2H-WSe2 (P63/mmc), P on Se's site next to interstitial H, 2H polytype, at the measured lattice, charge 0, atom: Se with 3 W at 2.52 to 2.53 Å, 4.5 Å from the defect | HSE06 ΔSCF on r2SCAN geometries (remark: such values missed their lab check, which had only other elements) | core-level Se 3d binding-energy shift (relative to the perfect crystal): -0.04 eV
amorphous HfO2/monolayer WSe2 stack, Se atom (bonded to 3 W at 2.51 to 2.53 Å and 1 Hf at 3.33 Å; 1.6 Å into the monolayer WSe2 from the interface) in a stack | r2SCAN ΔSCF on HSE06+D3(BJ) geometries (remark: atoms' shifts narrowly missed their lab check; one small model of the interface) | core-level Se 3d binding-energy shift (relative to the mean line inside the monolayer WSe2): 0.22 eV
Si, substitutional boron complexed with substitutional selenium (BSi–SeSi), charge +1, atom: Se with 1 B at 2.46 Å and 3 Si at 2.50 Å, part of the defect | PBEsol ΔSCF on r2SCAN geometries (remark: such values missed their lab check, which had only other elements; one k-point can split like atoms by about 0.3 eV; less sure, as charge may have moved towards the hole) | core-level Se 3d binding-energy shift (relative to Se on Si's site at charge 0): 0.79 eV